At the HSE06 hybrid DFT level, orthorhombic AgAlTeSe (I2$_1$2$_1$2$_1$) shows a formation energy referenced to the I$\bar{4}$2d phases of AgAlTe$_2$ and AgAlSe$_2$ of 14.69 meV/atom.